Q: What does PBEsol give for a neutral platinum-on-scandium antisite defect (Pt_Sc) in ScPt2Zn (space group No. 139) (32 atoms per supercell, pure elements as reference)?
A: The energy of formation is 2.0 eV.